bare Ru(0001) versus amorphous SiO2 with 4.1 OH per nm², initial uptake of Si(NCO)4 with no inhibitor, precursor at 10 Pa / transition-state theory on rev-vdW-DF2//r2SCAN+rVV10 (no better than guessing on published processes) (remark: this method missed its lab check on sticking probabilities; first steps on ideal surfaces, not a film's selectivity; one patch of a glass that a learned potential made; the reference surface relaxed to a lower form; the slab has a lower form; this approach missed its lab check on selectivity; uptake on Ru(0001) may be too high) / log10 of the Ru(0001)/SiO2 uptake rate ratio at 150 °C 11.0 / log10 of the Ru(0001)/SiO2 uptake rate ratio at 250 °C 10.4